Compound & Symmetry & Theory & Result \\
\hline
Lu$_{3}$Ga$_{5}$ & #62 & r2SCAN & Ga–Ga nearest-neighbor distance 2.61 Å; nearest-neighbour Lu–Ga distance 2.77 Å \\
half-Heusler ErAuSn & #216 & r²SCAN shifted to the HSE06 gap & linear absorption coefficient (direct transitions, 589 nm) 49 per μm; theoretical maximum power conversion efficiency of a 0.5 μm thick solar cell from direct absorption 0.3 % \\
Co$_{2}$ScSbO$_{6}$ & #146 & r²SCAN+U & normalized volume derivative of the magnetic moment, (V/M)(dM/dV) 0.08; K 188 GPa \\
GdCuO2 & R-3m & r2SCAN & θ$_{CW}$ -24 K \\
Ir$_2$RhRuLa$_8$ & No. 10 & r2SCAN & electronic density of states N(E$_{F}$) with SO coupling 0.74 per eV per atom; spin-orbit-corrected cohesive energy E$_{coh}$ 5.13 eV/atom \\
ScPTe & #25 & r²SCAN+rVV10 & L* 70; CIE a* 0.00; b* coordinate in CIELAB colour space -1; CIELAB chroma C* 1 \\
La4Ga2O & I4/mmm & r2SCAN & volume 28 A^3/atom \\
Sc$_{2}$TaGe$_{2}$ & #127 & r2SCAN & scandium 3d occupation number per atom 1.9; centre of gravity of the occupied Sc 3d states with respect to the Fermi energy -1.79 eV; tantalum 5d occupation number per atom 4.0; centre of gravity of the occupied Ta 5d states with respect to the Fermi energy -1.56 eV; germanium 4s occupation number per atom 1.3; centre of gravity of the occupied Ge 4s states with respect to the Fermi energy -8.91 eV \\